Simulation summary

Formula	Symmetry	System	Method	Remark	Result
Fe4AlGaB4	C2/m	-	TPSS	-	density of states within about 0.4 eV of the Fermi level 0.355 states/eV per atom; spin polarisation near the Fermi level -4.73 %; largest spin moment on one atom 1.414 μB
Pd₂Ti₂La	Fmmm, no. 69	-	r²SCAN	-	density of states within about 0.4 eV of the Fermi level 0.971 states/eV per atom; highest zone-centre vibration of the computed cell 283.9 cm⁻¹
Cu₂Pt₆Ca₃Sr	R3m, no. 160	-	r²SCAN	-	density of states within about 0.4 eV of the Fermi level 0.452 states/eV per atom; highest zone-centre vibration of the computed cell 236.1 cm⁻¹; energy of mixing from Ca2Pt3Cu and Sr2Pt3Cu in the R-3m structure 4.948 meV/atom
GeSi9C2	Pmm2	+2.4% uniaxial strain along [100]	r²SCAN	-	density of states within about 0.4 eV of the Fermi level 0.038 states/eV per atom; energy relative to the unstrained cell 5.462 meV/atom; uniaxial stress, positive in tension 4.475 GPa
Sn₅Ge₄Si	I-4, no. 82	-	HSE03	-	density of states within about 0.4 eV of the Fermi level 0.025 states/eV per atom; energy of mixing from Ge9Si and Sn9Si in the I-4 structure 33.29 meV/atom
W2Ti2S7Se	P3m1	+3% biaxial strain in the (0001) plane, other dimensions held	HSEsol	-	density of states within about 0.4 eV of the Fermi level 0.212 states/eV per atom
PdSrAs	I4₁md, no. 109	-	WC	-	density of states within about 0.4 eV of the Fermi level 0.445 states/eV per atom
V	Im-3m	-	rSCAN	-	density of states within about 0.4 eV of the Fermi level 1.615 states/eV per atom
Fe8Ga2AlZn	P-1	-	HSE06	-	density of states within about 0.4 eV of the Fermi level 0.333 states/eV per atom; spin polarisation near the Fermi level -28.72 %; largest spin moment on one atom 2.910 μB; energy of mixing from Fe4GaAl and Fe4GaZn in the C2/m structure 2.953 meV/atom
GaCo₂Ta	I4/mmm, no. 139	-	r²SCAN	-	density of states within about 0.4 eV of the Fermi level 0.219 states/eV per atom; spin polarisation near the Fermi level 87.46 %; largest spin moment on one atom 1.153 μB
In₄NSbAs₂	Pm, no. 6	-	LDA	-	density of states within about 0.4 eV of the Fermi level 0.145 states/eV per atom
Ni₂SmP₂	Fmmm, no. 69	(001) in-plane biaxial strain of +3%	PBEsol+SOC	-	density of states within about 0.4 eV of the Fermi level 1.642 states/eV per atom; largest spin moment on one atom 5.275 μB; largest orbital moment on one atom, in size 1.746 μB
Au₃La₄Ge	Pmm2, no. 25	-	PBEsol	-	density of states within about 0.4 eV of the Fermi level 0.923 states/eV per atom
ScLu₃B₈	P6/mmm, no. 191	(11-20) in-plane biaxial strain of -1%	PBEsol	-	density of states within about 0.4 eV of the Fermi level 0.285 states/eV per atom; energy relative to the unstrained cell 3.303 meV/atom; mean in-plane stress, positive in tension -5.038 GPa
Sb₃Al₃N₂As₄	P3m1, no. 156	-	HSE06	-	density of states within about 0.4 eV of the Fermi level 0.290 states/eV per atom
FeCoScGe₂	F222, no. 22	-	HSE06	doubtful: a missing or small moment may come from starting with too little spin, or none	density of states within about 0.4 eV of the Fermi level 0.327 states/eV per atom
B2 cobalt monoaluminide	Pm-3m, no. 221	-	MS-B86bl	-	density of states within about 0.4 eV of the Fermi level 0.460 states/eV per atom
Pb₂CuAs₃	Cc, no. 9	-	vdW-DF3-opt2	-	density of states within about 0.4 eV of the Fermi level 0.269 states/eV per atom
tantalum diboride (TaB₂)	P6₃/mmc, no. 194	-	r²SCAN	-	density of states within about 0.4 eV of the Fermi level 0.099 states/eV per atom
Mn₆MgSe₅Te₂	R3m, no. 160	with the lattice vectors of MgZn₆Se₅Te₂	PBEsol	-	density of states within about 0.4 eV of the Fermi level 0.548 states/eV per atom; spin polarisation near the Fermi level -37.17 %; largest spin moment on one atom 4.221 μB
BiPb₆Ca₃Sb₂	C2/m, no. 12	-	HISS	-	density of states within about 0.4 eV of the Fermi level 0.425 states/eV per atom
Cu2MnGeSe4	I-42m	-	LDA	-	density of states within about 0.4 eV of the Fermi level 0.209 states/eV per atom; spin polarisation near the Fermi level 13.14 %; largest spin moment on one atom 3.981 μB
Ge₅Pb₃C₆	Cm, no. 8	-	optB88-vdW	-	density of states within about 0.4 eV of the Fermi level 0.255 states/eV per atom
Zn₂PdNiRh₂Ca₄	Cm, no. 8	-	r²SCAN	-	density of states within about 0.4 eV of the Fermi level 0.437 states/eV per atom; highest zone-centre vibration of the computed cell 233.5 cm⁻¹; energy of mixing from Ca2RhPdZn and Ca2RhNiZn in the Imm2 structure 3.903 meV/atom
Zr₃C₂S	P6₃/mmc, no. 194	-	HSE06	-	density of states within about 0.4 eV of the Fermi level 0.177 states/eV per atom
Mo₄Nb	P-1, no. 2	-	r2SCAN+SOC	-	density of states within about 0.4 eV of the Fermi level 0.493 states/eV per atom
La₆SbAs₃Se₂	C2, no. 5	-	PBEsol	-	density of states within about 0.4 eV of the Fermi level 0.359 states/eV per atom; shear modulus (Hill average) 39.91 GPa; Young's modulus (Hill average) 100.7 GPa; Poisson's ratio (Hill average) 0.262; longitudinal speed of sound in a polycrystal 4.399 km/s; transverse speed of sound in a polycrystal 2.498 km/s
Y2HfP3	I4/mmm	-	vdW-DF2	-	density of states within about 0.4 eV of the Fermi level 0.293 states/eV per atom
tantalum(IV) selenide (TaSe₂)	P-6m2, no. 187	(0001) in-plane biaxial strain of -2%	HSE06+D3(BJ)	-	density of states within about 0.4 eV of the Fermi level 0.532 states/eV per atom; energy relative to the unstrained cell 12.55 meV/atom; mean in-plane stress, positive in tension -5.130 GPa
Cd₃ScLuLa	I4/mmm, no. 139	-	HISS	-	density of states within about 0.4 eV of the Fermi level 0.652 states/eV per atom
indium monobismuthide (InBi)	F-43m, no. 216	-	PBEsol	-	density of states within about 0.4 eV of the Fermi level 0.134 states/eV per atom; shear modulus (Hill average) 14.53 GPa; Young's modulus (Hill average) 38.39 GPa; elastic constant C11 48.18 GPa; elastic constant C12 29.65 GPa; elastic constant C44 19.64 GPa
GaAl₂Zn₃Ir₆	Immm, no. 71	[001], [010] shear strain component = +1.2%	MS-PBEl	-	density of states within about 0.4 eV of the Fermi level 0.324 states/eV per atom